| Crystal | System | Functional | Remark | Result |
|---|---|---|---|---|
| the reaction CCHCHO* + O* → CCHCO* + OH* on Ir(111) | - | harmonic transition-state theory on r2SCAN+rVV10//rev-vdW-DF2 | the same calculation in rev-vdW-DF2 missed its lab check on barriers | log₁₀(k<sub>1</sub>/s⁻¹), forward step, per site with θ = 1 for each adsorbed reactant, T = 200 °C -6.6; log₁₀(k<sub>1</sub>/s⁻¹), forward step, per site with θ = 1 for each adsorbed reactant, T = 300 °C -2.9; log₁₀(k<sub>1</sub>/s⁻¹), forward step, per site with θ = 1 for each adsorbed reactant, T = 400 °C -0.3; log10 of the site-normalized backward rate constant in s⁻¹ at unit coverages, 300 °C -1.8 |
| amorphous InGaZnO4 of low density (5.53 g/cm³) | Ga atom (bonded to 4 O; 3.59 Å from the defect) at an O vacancy (charge 0; the missing O was bonded to 3 In; nearest metals In at 1.8 Å, In at 2.3 Å, In at 2.3 Å, Ga at 3.6 Å and Zn at 3.6 Å) | HSE06 on r2SCAN geometries | such values missed their lab check; a learned potential made the glass | ⁷¹Ga quadrupolar coupling constant C_Q -12.3 MHz |
| Al<sub>0.25</sub>Ga<sub>0.75</sub>N capped with Si<sub>3</sub>N<sub>4</sub> on its polar surfaces | Si atom (bonded to 4 N at 1.70 to 1.87 Å; 3.1 Å from the defect's centre; 2.2 Å into the amorphous Si3N4 from the interface at the metal face (0001) of Al0.25Ga0.75N) at an N dangling bond (backed by two Si) (charge +1; 3.5 Å into the amorphous Si3N4 from the interface at the metal face (0001) of Al0.25Ga0.75N) in a stack | r2SCAN ΔSCF on HSE06 geometries | atoms' shifts narrowly missed their lab check; one small model of the interface; the frozen core made Si's shifts 12% too large in test molecules | defect-induced shift in the Si 2p binding energy of the same atom 0.40 eV |
| a free-standing (001) film of 7 cation layers cut from polar orthorhombic (Pca21) HfO2 | polar axis c, bare, faces named by its polarization as cut | LDA on r2SCAN+rVV10 geometries | not checked against measurements; the film left that phase as it relaxed, and what it became depends on the search | slab energy in excess of the bulk crystal divided by the total area of both surfaces 1.935 J/m^2; relative energy ΔE referenced to monoclinic P21/c bulk 500.7 meV per cation; electron potential energy in vacuum outside the positive polar surface minus that outside the negative one -0.05 eV |
| P42/nmc-phase HfO<sub>2</sub> whose cation sites are 3.12% Ca and whose O sites are 1.56% vacant, the vacancies compensating the dopant | on a (111) polar-phase template at +2% epitaxial strain, in its own energetically favored orientation, one Hf<sub>31</sub>CaO<sub>63</sub> quasirandom configuration | DFT (LDA) | not checked against measurements; the tetragonal cell is distorted, and is tetragonal only on average | mean high-frequency relative permittivity 5.08 |
| bond scission of adsorbed CHCHCHCHCHO that gives CHCHCHCCHO* and H* on copper (111) | - | r2SCAN+rVV10//rev-vdW-DF2 | not checked against measurements | reaction energy at infinite separation of the adsorbed species 0.52 eV |
| wurtzite Ga0.75Sc0.25N with Y on 4.17% of the cation sites | stress-free, one quasi-random Ga34Sc12Y2N48 cell | r2SCAN+rVV10 | not checked against measurements | basal-plane static dielectric constant at fixed strain 10.67; static dielectric constant along c at fixed strain 13.10 |
| the second transition state in the aqueous cleavage of the Si-C bond of Si(OH)3-CH2Cl (a cluster model of a low-k film, as made or after a plasma) by OH⁻ | 3 further explicit waters, etchant at 1 mol/L, associative path; at this point: Si-C breaks and H transfer | ωB97M-V/SMD//B3LYP-D4 | - | WBI of the Si–C bond to the leaving group 0.17; net atomic charge of the silicon centre from intrinsic atomic orbitals 1.89 e; charge of the departing C atom in the intrinsic atomic orbital basis -0.80 e |
| gaseous 4-methylamino-3-penten-2-one (Hacnac) | N atom (bonded to H and 2 C; donating an H bond to O), isolated molecule | HSE06 ΔSCF on r2SCAN+rVV10 geometries | - | N 1s binding energy (referenced to the vacuum level, calibrated to one measured line) 405.05 eV; ΔE<sub>B</sub>(N 1s) relative to N bound to 3 H in NH<sub>3</sub>(g) -0.47 eV |
| gas-phase reaction cyclo[C(CH3)(SiI3)CHCHCHCH] → cyclo[C(CH2)CHCHCHCH] + SiHI3 | - | RPBE//PBE0-D3(BJ) | not checked against measurements | heat of reaction, ΔH, at 298 K 70.1 kJ/mol |
| F_O in amorphous In-Zn oxide (In:Zn = 1:3) | E<sub>F</sub> = E<sub>C</sub>, relative to ½F<sub>2</sub> and ½O<sub>2</sub>, O site bonded in the pristine host to Zn at 1.96, 1.96 and 1.99 Å and In at 2.18 Å | DFT-HSE06 | a learned potential made the glass; not checked against measurements; one site in one model; may include the glass's own relaxation | E^f (q = +1) -1.22 eV; E^f (q = -1) 1.91 eV |
| p(2×2) asymmetric-dimer reconstruction of clean Si(100) | O atom (bonded to C, and to Si of the surface; O-C 1.31 Å, O-surface Si 1.83 Å) of intact adsorbed Mo(CO)6, surface coverage 0.85 nm⁻² | r2SCAN on r2SCAN+rVV10 geometries | at best metastable, as a reacted form is lower; less sure, as electrons probably drifted into a level that the hole pulls down | QTAIM charge of O in the presence of the core hole, including the hole's charge -0.83 e; core-hole-induced increase in the adsorbate's Bader electron count (overestimates CT) 0.36 |
| Al(111) with 0.9 H per nm² on its terrace | etch step *Al + *H → AlH(g) (the Al is an adatom, and takes H from the terrace), 1.10 nm² cell | rev-vdW-DF2//r2SCAN+rVV10 | not checked against measurements; the saddle may be that of another motion | E<sub>a</sub> 0.08 eV; transition-state energy relative to the adsorbed products 0.42 eV; effective activation energy E<sub>a</sub>,eff (largest uphill climb from any state to a later one, desorption included) 1.95 eV |
| H interstitial at the a-SiO<sub>2</sub>/a-InGaZnO<sub>4</sub> interface, structural model 2 | 0.4 Å inside a-SiO<sub>2</sub> from interface 2, coordinated by 1 O (q = +1) or 1 Zn (q = -1) | DFT-HSE06 | one site in one model; one charge is only metastable; the H stays a proton, with its electrons on the stack's own atoms; its depth differs with its charge; this method missed its lab check | (+1/0) charge transition level above the a-InGaZnO<sub>4</sub> VBM 4.70 eV; E<sub>CBM</sub>(a-InGaZnO<sub>4</sub>) − ε(+1/0) -2.08 eV; (+1/0) charge transition level above the a-SiO<sub>2</sub> VBM 5.45 eV; E<sub>CBM</sub>(a-SiO<sub>2</sub>) − ε(+1/0) 2.02 eV |
| pristine NiAl (110) facet | surface Ni atom (bonded to H, 6 Al and 4 Ni, and to Si of the adsorbate; level with the adsorbate-free surface's top heavy atom; one of 2 alike) beside intact adsorbed SiH2(NMe2)2, surface coverage 1.08 nm⁻² | r2SCAN on r2SCAN+rVV10 geometries | - | ground-state Bader charge of Ni -1.37 e; QTAIM charge of Ni in the presence of the core hole, including the hole's charge -0.60 e |
| amorphous Al2O3 with 7.2 OH per nm² | reaction [C5H7O2]* + Mo(cht)(CO)3 → [C5H7O2]Mo(cht)(CO)2* + CO (Mo(cht)(CO)3 = tricarbonyl(cycloheptatriene)molybdenum) at a full inhibitor layer of acetylacetone (enol) (bound by Hacac + OH* → C5H7O2* + H2O; 3.6 per nm²), 1.11 nm² cell, gas at 10 Pa | transition-state theory on HSE06-D3(BJ)//r2SCAN+rVV10 | not checked against measurements; one patch of a glass that a learned potential made; the separated products may be too high; the slab has a lower form; with estimated vibrations | Arrhenius-form activation energy for release of the gaseous product from the surface at 250 °C 0.51 eV; log10 k<sub>des</sub> (k<sub>des</sub> in s⁻¹) for the gaseous product at 250 °C 9.5 |